Calculated properties

Crystal & Symmetry & System & Theory & Result \\
\hline
SiSe2 & I-42d & - & GGA-PBE & lowest Γ-point phonon frequency excluding acoustic modes (imaginary reported as negative) 62.11 cm-1 \\
HfSeS & P-3m1 & +3% biaxial strain in the (0001) plane, other dimensions held & PET-MAD-S 1.6+D3(BJ) (machine-learned potential) & lowest Γ-point phonon frequency excluding acoustic modes (imaginary reported as negative) 13.99 cm-1 \\
NbTaV & Imma & - & PET-OMat-S (machine-learned potential) & lowest Γ-point phonon frequency excluding acoustic modes (imaginary reported as negative) 122.4 cm-1 \\
hcp Y & P63/mmc & +1.5% uniaxial strain along [11-20], other dimensions held & PET-OMat-S (machine-learned potential) & lowest Γ-point phonon frequency excluding acoustic modes (imaginary reported as negative) 78.50 cm-1 \\
BLiSe4Si & I-4 & - & SevenNet-l3i5 (machine-learned potential) & lowest Γ-point phonon frequency excluding acoustic modes (imaginary reported as negative) 74.59 cm-1 \\
TiS2 & P-3m1 & +2% biaxial strain in the (0001) plane & r2SCAN+rVV10 & lowest Γ-point phonon frequency excluding acoustic modes (imaginary reported as negative) 136.4 cm-1 \\
rutile stannic oxide & - & -2% biaxial strain in the (110) plane & GGA-PBEsol & lowest Γ-point phonon frequency excluding acoustic modes (imaginary reported as negative) 66.19 cm-1 \\
KO4Cl & F-43m & - & GGA-PBE & lowest Γ-point phonon frequency excluding acoustic modes (imaginary reported as negative) -85.47 cm-1; ε_∞ (isotropic average) 2.043 \\